Simulation summary

When the reaction Mo(PhEt)2(g) → Mo(s) + 2 cyclo[C(CHCH2)CHCHCHCHCH](g) + 2 H2(g) (PhEt: ethylbenzene) is calculated with CCSD(T) with measured sublimation enthalpies, the reaction enthalpy at 298 K is 1.08 eV.

We ran r²SCAN+rVV10 on an O atom (in a molecule with no bond to the surface; bonded to H and C; accepting 2 H bonds from O, donating an H bond to O) of intact adsorbed iPrOH on (101) face of alpha-cristobalite SiO2 carrying 4.9 hydroxyls per square nanometre as single silanols (adsorbed at an areal density of 0.61/nm²) and found that its bond length O-H is 0.98 Å, its bond length O-C is 1.45 Å, its shortest hydrogen-bond length from H to its acceptor (accepted from O) is 1.75 Å, its hydrogen-bond length from H to its acceptor (donated to O) is 1.82 Å and its height above the adsorbate-free surface's top heavy atom is 1.0 Å.

When the gas-phase reaction AlCl2(NEt2) → AlCl2(NHEt) + C2H4 is calculated with PBE0-D3(BJ) (remark: not checked against measurements), the reaction enthalpy at 298 K is 85.7 kJ/mol and the reaction entropy at 298 K and 1 bar is 172 J/(mol K).

We ran r2SCAN on an O atom (bonded to 1 Ga and 2 Zn; 3.72 Å from the defect) at an O vacancy holding one H (charge -1; as H on metal; the missing O was bonded to 3 In and 1 Ga; nearest metals Zn at 1.4 Å, In at 1.8 Å, In at 2.3 Å, Ga at 3.0 Å and Ga at 3.5 Å) in low-density a-InGaZnO4 (ρ = 5.53 g/cm³) (remark: not checked against measurements; a learned potential made the glass; metals trap two of the electrons, and in HSE06 such forms are almost never as stable as charge +1; includes a lasting rearrangement of the glass; without the cell's charged background, about 0.2 eV higher per unit of positive charge; with the core hole its sign may differ) and found that its initial-state O 1s binding-energy shift (relative to its element's mean in the defect-free film) is -0.24 eV and its initial-state O 1s binding-energy shift (relative to the same atom without the defect) is -0.18 eV.